## HfZr4N5 (C2/m)
DFT (PBE) results
density of states within about 0.2 eV of the Fermi energy: 0.319 states/eV per atom

## In2Al2O3S3 (R3), at 15 GPa
RPBE results
density of states within about 0.2 eV of the Fermi energy: 0.166 states/eV per atom

## TiWCN (R3m, #160), under 3 GPa pressure
WC results
density of states within about 0.2 eV of the Fermi energy: 0.334 states/eV per atom
average Fermi velocity: 6.292 10⁵ m/s

## CdSnS2 (P4/nmm)
rev-vdW-DF2 results
density of states within about 0.2 eV of the Fermi energy: 0.207 states/eV per atom

## Hf2TiMoC4 (C2/m, #12), -1.5% axial strain along [010] at fixed cross-section
r2SCAN meta-GGA results
density of states within about 0.2 eV of the Fermi energy: 0.330 states/eV per atom
elastic strain energy: 4.523 meV per atom
uniaxial stress (tension positive): -8.572 GPa

## LaVS4 (P2/m, #10)
DFT-LDA results
density of states within about 0.2 eV of the Fermi energy: 0.743 states/eV per atom
spin polarisation near the Fermi level: 86.62 %
maximum atom-resolved spin moment: 1.905 μB

## NiCuSn2 (P-3m1, #164)
DFT (PBEsol) results
density of states within about 0.2 eV of the Fermi energy: 0.389 states/eV per atom
average Fermi velocity: 8.693 10⁵ m/s

## HfZr2TaN4 (P4mm, #99), cell parameters taken from HfZr2VN4
LAK results
density of states within about 0.2 eV of the Fermi energy: 0.322 states/eV per atom